At the PBEsol on HSE06 geometries level, the model's only Si atom bonded to two Si, one H and one O in the Si in a stack of SiO2-covered Si(001) (remark: atoms' shifts narrowly missed their lab check; one small model of the interface; the frozen core made Si's shifts 12% too large in test molecules) shows an initial-state Si 2p binding-energy shift (relative to the mean line inside the Si) of 0.25 eV.